First-principles data

Compound, Symmetry, Theory, Density of states within about 0.4 eV of the Fermi level [states/eV per atom]
Ti3Sn, #221, PBEsol, 1.466